* EuEr2S4 (space group #62): r²SCAN average Eu Bader charge 1.53 e, average Er Bader charge 1.97 e, average S Bader charge -1.37 e
* Sc3TaO7 (space group #63): r²SCAN average Sc Bader charge 2.14 e, average Ta Bader charge 3.04 e, average O Bader charge -1.35 e
* FeRhCu (space group #129): r²SCAN average Fe Bader charge 0.41 e, average Rh Bader charge -0.51 e, average Cu Bader charge 0.09 e
* C12H17NS (space group #4): r2SCAN+rVV10 average C Bader charge 0.03 e, average H Bader charge 0.05 e, average N Bader charge -1.17 e, average S Bader charge -0.01 e
* HoRuSi (space group Pnma): r²SCAN average Ho Bader charge 1.52 e, average Ru Bader charge -1.24 e, average Si Bader charge -0.28 e
* post-perovskite NaZnF3: r²SCAN average Na Bader charge 0.91 e, average Zn Bader charge 1.50 e, average F Bader charge -0.80 e
* Cr2Ni6Ru (space group C2/m): r²SCAN average Cr Bader charge 0.79 e, average Ni Bader charge -0.20 e, average Ru Bader charge -0.41 e
* Sc6RuRh5 (space group #65): r²SCAN average Sc Bader charge 1.56 e, average Ru Bader charge -1.55 e, average Rh Bader charge -1.56 e
* Hf2CoRh (space group #123): r²SCAN average Hf Bader charge 1.48 e, average Co Bader charge -1.30 e, average Rh Bader charge -1.66 e
* HfRuAl (space group P-62m): r²SCAN average Hf Bader charge 1.51 e, average Ru Bader charge -2.82 e, average Al Bader charge 1.31 e
* La2Rh4ZnSn3 (space group #115): r²SCAN average La Bader charge 1.61 e, average Rh Bader charge -0.98 e, average Zn Bader charge 0.17 e, average Sn Bader charge 0.18 e
* LiPb2SbTe4 (space group #10): r2SCAN+rVV10 average Li Bader charge 0.90 e, average Pb Bader charge 0.74 e, average Sb Bader charge 0.66 e, average Te Bader charge -0.76 e
* La2Cu5Al12 (space group #166): r²SCAN average La Bader charge 1.27 e, average Cu Bader charge -1.10 e, average Al Bader charge 0.25 e
* NiV4S8 (space group #12): r²SCAN average Ni Bader charge 0.84 e, average V Bader charge 1.54 e, average S Bader charge -0.88 e
* NaCuSnS3 (space group #11): r²SCAN average Na Bader charge 0.87 e, average Cu Bader charge 0.50 e, average Sn Bader charge 1.64 e, average S Bader charge -1.00 e
* Y4C2P (space group #63): r²SCAN average Y Bader charge 1.68 e, average C Bader charge -2.30 e, average P Bader charge -2.01 e